Computed values

HSE06 at r2SCAN's lattice gives the Ge_Zr–Si_Zr center in monoclinic ZrO₂ in P2₁/c (charge +1, C1 symmetry, local vibrational mode: the 3rd highest of 3) (remark: its lab check passed, but had no case like this; may lie within the host's longitudinal optical band) a harmonic frequency of 842 1/cm.

HSE06 on r2SCAN geometries gives an O atom (bonded to 3 Ga; 2.92 Å from the defect) at an O vacancy holding one H (charge -1; as H on metal; the missing O was bonded to 3 Ga; nearest metals Ga at 1.5 Å, Ga at 1.8 Å, Ga at 2.2 Å, Ga at 3.3 Å and Ga at 3.4 Å) in amorphous Ga2O3 (remark: such values missed their lab check; a learned potential made the glass; metals trap two of the electrons) an electric quadrupole coupling constant C_Q of the O-17 nucleus of 6.08 MHz.

rev-vdW-DF2 on r2SCAN+rVV10 geometries gives one H2O molecule in amorphous Nb2O5 (at one cell's lowest site, centred 2.34 Å from the nearest atom of the undisturbed glass, closest contact H to O 1.72 Å) (remark: not checked against measurements; a learned potential made the glass; for the intact gas, which may also react with the glass) a ΔE_sol (free gas → dissolved state, negative if exothermic) of -1.10 eV.

RPBE gives Ti on the Si site at the coincidence interface between tetragonal WSi₂(110) and N-terminated TiN(111) (area per solute 0.71 nm², supercell with 4:9 surface cells, rotation angle 0.2°, in-plane strains in TiN of 1.2% and 0.4%) (remark: the same calculation in r2SCAN missed its lab check; an idealized interface, with no sites tried inside the TiN; the fracture surfaces are metastable) a free-surface minus interface segregation energy per solute atom (Rice-Wang, negative = embrittling), with the solute on the TiN fracture surface of -0.35 eV.

PBE0-D3(BJ)/SMD//B3LYP-D4 predicts that Si–N bond cleavage in the silicon nitride cluster model Si(NH₂)(OH)₂-NH₂ by two HF molecules in aqueous solution (reactants plus 3 explicit H2O, preformed etchant complex conc. 1 M, associative mechanism) (remark: this method missed its lab check) has a Gibbs free energy of the reactant complex relative to the separated reactants at 25 °C of -16.5 kJ mol⁻¹, a relative Gibbs energy of TS1 (Si-F formation, 25 °C, separated reactants taken as zero) of 3.4 kJ mol⁻¹, a Gibbs free energy of the first intermediate (adduct) relative to the separated reactants at 25 °C of -47.4 kJ mol⁻¹, a free energy of the second transition state (2 hydrogen transfers) with respect to the isolated reactants at 25 °C of -43.8 kJ mol⁻¹, a Gibbs free energy change from the separated reactants to the second intermediate, an adduct, at 25 °C of -81.2 kJ mol⁻¹ and a ΔG‡ for Si-F bond formation via TS3 measured from the separated reactants at 25 °C of -38.5 kJ mol⁻¹.

optB86b-vdW on r2SCAN geometries predicts that Sn solute in Nb₂N in P-31m (Δμ_i ≤ 0 and vacancy E_f ≥ 0 as the only bounds on the rich limits, no limits from other compounds) (remark: the same calculation in r2SCAN missed its lab check; this route is in doubt) has an equilibrium E_a for Nb-vacancy-assisted diffusion from the ground-state site, Nb-rich of 5.90 eV and an activation energy for Nb-vacancy-mediated diffusion at equilibrium under N-rich conditions, referenced to the most stable site of 4.32 eV.

HSE06 on r2SCAN geometries gives an In atom (bonded to 6 O; 4.00 Å from the defect) at interstitial H (charge +1; as a hydroxyl; nearest metals In at 2.6 Å, In at 2.6 Å, In at 2.8 Å, Ga at 2.8 Å and Ga at 3.0 Å) in amorphous In-Ga oxide (In:Ga = 2:1) (remark: such values missed their lab check, which had only other elements; a learned potential made the glass) a nuclear quadrupole interaction constant C_Q(¹¹⁵In) of 165 MHz.

rev-vdW-DF2 gives an ordered monolayer of the amine C12H27N (R-NH2 → RNH2*, R = dodecyl) on clean (001) surface of tetragonal, β-Mo₂N-structured W₂N (remark: not checked against measurements; the uncoated surface has a lower, rebuilt form; a small difference, which magnifies errors) a ΔE_rxn per additional molecule for a coverage change from 3.64 to 5.46 nm⁻² (exothermic if negative) of -1.9 eV.

HSE06 gives the point defect W_Al in wurtzite AlN (charge +2, spin 1/2, about Cs symmetry, nucleus: Al with 4 N at 1.85 to 1.94 Å, 3.21 Å from the atom with the most spin, mean of 2 alike) an e²qQ/h of ²⁷Al of 7.59 MHz, a quadrupolar asymmetry parameter η_Q of 0.51, a ∫(ρ↑ − ρ↓) dV over the atom's Voronoi cell of 0.009 electrons, a s-projected spin magnetization within the atom's PAW sphere of 0.003 electrons, a local p-channel spin population (PAW-sphere projection) of 0.005 electrons and a d contribution to the site's PAW-sphere spin magnetisation of 0.001 electrons.

optB88-vdW//rev-vdW-DF2 predicts that the surface step cyclo-CCH₂CHCHCHCH₂CH₂CH* → cyclo-CCHCH₂CH₂CHCHCHCH* + H* on θ-CuAl₂(101) (Al/Cu termination) (remark: not checked against measurements) has an energy change of the surface reaction, each species adsorbed on its own of 0.24 eV.

LC-ωPBE-D3(BJ)/SMD//B3LYP-D4 gives the splitting of the germanium model compound Ge(OH)₂F-GeH₃ at the Ge-Ge bond by the HF₂⁻ anion in water (3 additional explicit water molecules, 1 M etchant, associative mechanism) (remark: this method missed its lab check) a Gibbs free energy of the product complex relative to the separated reactants at 25 °C of 1.6 kJ mol⁻¹.

G0W0@ωB97X-D3(BJ)//ωB97X-D3(BJ) predicts that gaseous RuOBr3 (name: tribromooxoruthenium) (remark: not checked against measurements) has an ionisation energy of occupied level 13, counted from the highest, degenerate levels grouped of 15.0 eV, an ionisation energy of occupied level 14, counted from the highest, degenerate levels grouped of 15.5 eV, an ionisation energy of occupied level 15, counted from the highest, degenerate levels grouped of 15.9 eV, an ionisation energy of occupied level 16, counted from the highest, degenerate levels grouped of 15.9 eV, an ionisation energy of occupied level 17, counted from the highest, degenerate levels grouped of 24.4 eV and an ionisation energy of occupied level 18, counted from the highest, degenerate levels grouped of 29.9 eV.

PBEsol ΔSCF on r2SCAN geometries gives the N_O–Ti_Hf center in monoclinic HfO₂ (charge -1, on the O site with 4 Hf at 2.14 to 2.25 Å, atom: Hf with 6 O at 2.04 to 2.25 Å and 1 N at 2.16 Å, 2.2 Å from the defect) (remark: such values missed their lab check, which had only other elements; the frozen core may make Hf's shifts 10 to 20% too large) a binding-energy shift of the Hf 4f photoemission peak from its position in the defect-free material of -0.55 eV.

HSE06 on r2SCAN geometries predicts that an In atom (bonded to 5 O; to 6 O without the defect; 2.37 Å from the defect) at an O vacancy (charge +2; the missing O was bonded to 3 In; nearest metals In at 2.3 Å, In at 2.4 Å, In at 2.8 Å, In at 3.6 Å and In at 3.6 Å) in amorphous InGaZnO_x (In/Ga/Zn molar ratio 4/1/1) (remark: such values missed their lab check, which had only other elements; a learned potential made the glass; includes a lasting rearrangement of the glass; the sign means little, as η is near 1) has a nuclear quadrupole interaction constant C_Q(¹¹⁵In) of 199 MHz.

r2SCAN+rVV10 gives the band of the Si-H stretch of SiH bonded to three Si (mixed with the As-H stretch of AsH2 bonded to Si; 3 modes per cell) at the reacting site after the step AsH3(g) → AsH2* + H* (at two bonded surface atoms (bare Si and bare Si)) on otherwise H-terminated Si(110) (simulation cell of 1.3 nm²) (remark: the product may have lower forms) an intensity-weighted mean harmonic frequency of 2158 1/cm, an anharmonic wavenumber estimated from a Morse potential of 2079 1/cm and a harmonic frequency with H replaced by D of 1550 1/cm.

HSE06//r2SCAN+rVV10 predicts that the reaction HF(g) → HF(surface, split or whole) on diamond(111), with one H on each top C atom, after adsorbing 1.1 HF per nm² (0.88 nm² cell) (remark: r2SCAN+rVV10 missed its lab check on metals; a rebuilt layer, which a real surface needn't reach; this coverage is unstable against its neighbours, or a lower structure was missed) has a mean differential reaction energy over the range from zero to this coverage of 2.96 eV.

PBEsol on HSE06 geometries predicts that Si on Hf's site next to interstitial H in HfSiO4 in I41/amd (charge +2, spin 1/2, about C1 symmetry, nucleus: Hf with 8 O at 2.05 to 2.56 Å, 2.15 Å from the atom with the most spin) has a ∫(ρ↑ − ρ↓) dV over the atom's Voronoi cell of -0.009 electrons.

DD-PBE0 on HSE06 geometries predicts that the point defect Re_Ga in InGaZnO₄ in P2/m (Ga and Zn ordered in rows, charge +1, spin 3/2, about C1 symmetry, nucleus: Ga with 5 O at 1.85 to 2.21 Å, 3.5 Å from the atom with the most spin) (remark: the isotropic part lacks core polarization) has an isotropic hf interaction constant a of ⁶⁹Ga of 72.0 MHz and a Ga-69 dipolar hyperfine constant A_dip (A∥ = A_iso + 2A_dip) of 2.55 MHz.

HISS predicts that the point defect Wᵢ in α-Al₂O₃ (net spin moment: 1 μB for charge -1, 0 μB for charge -2) (remark: one charge is never the lowest (negative U)) has a mass-weighted lattice relaxation ΔQ between the -1 and -2 charge states of 1.25 amu^½ Å and a peak atomic displacement for the -1/-2 charge-state pair of 0.10 angstrom.

ωB97X-D3(BJ) predicts that the reactant complex of the gas-phase reaction MoOCl4 + Si(OH)3(Si(OH)3) → MoO(Si(OH)3)Cl3 + SiCl(OH)3 (singlet; second reactant: a molecular model of an oxygen vacancy, which is an Si-Si bond; surface modeled: silica) has a Si-Cl bond distance (bond that forms during the reaction) of 3.45 angstrom and a Mayer bond order of the Si–Cl bond formed in the reaction of 0.03.

B3LYP-D4/C-PCM with no outer waters predicts that [Zr(C₂H₄NO₂)₂(OH)₃]− in water (pentagonal bipyramidal, singlet, ligand bound by 2 amine N and 2 carboxyl O; ligand, in any protonation state: glycinate) has a minimum Zr–O_carboxyl bond distance of 2.236 angstrom, a longest Zr–O coordination bond length to a carboxyl donor atom of 2.266 angstrom, a Zr–N(amine) distance of 2.412 angstrom, a shortest zirconium–hydroxide bond length of 2.051 angstrom and a length of the longest zirconium–hydroxide bond of 2.069 angstrom.

TASK on r2SCAN geometries gives Si3Ge (P-4m2) with Sb on 0.521% of the Si sites (1.9×10²⁰ cm⁻³) (ordered alloy, periodic array of neutral dopants, site beside 2 Si and 2 Ge, at the undoped r2SCAN lattice, site symmetry mm2, no spin-orbit coupling) (remark: not checked against measurements; another form is close in energy, and other methods may prefer it) a Fermi velocity relative to that of the undoped band, corrected for supercell zone folding of 1, a spectral weight of the band crossing E_F after unfolding of 99 %, a Sb-projected weight of the band at E_F of 1.5 % and a band weight on replaced host atom (undoped, at FS) of 0.4 %.

optB86b-vdW predicts that 1L-ZrSe₂ on polar 1L-Al₂Se₃ (α-In₂Se₃ type) (1×1-on-1×1 interface, polar layer strained to the common lattice, its dipole oriented away from the ZrSe₂ adjoining its hexacoordinate side) (remark: not checked against measurements; sensitive to the choice of valence shells) has an interlayer E_bind of 21.95 meV/Å² and an interlayer distance between facing atomic planes of 3.050 angstrom.

r2SCAN on PBEsol geometries predicts that randomly placed interstitial F atoms in Ta in Im-3m (3.0 per 100 lattice sites) has a DOS at E_F of 1.1 states/(eV atom).